DFT results

## Pt2Mo-type Ni2V (Immm, #71)
HSE12s results
calculated bandgap energy: 0.00 eV

## PbAg2MgS4 (P-42m, #111)
DFT-LDA results
average volume per atom: 23.1 Å³/atom

## ScKSe2 (R-3m, #166)
LAK results
average volume per atom: 26.7 Å³/atom

## V2ScYO8 (I-4, #82)
HSEsol results
calculated bandgap energy: 4.00 eV